Simulation summary

α-GeSe (space group Pnma) by SCAN (remark: doubtful) => hole mass (harmonic mean over directions) 0.319 m_e